Simulation summary

r2SCAN+D4 gives tetragonal BF3 [P41212, tetragonal] a calculated minimum direct energy gap of 9.44 eV. hybrid DFT (HSE06) predicts that Ca(BH4)2 [Cm] has a calculated minimum direct energy gap of 6.67 eV.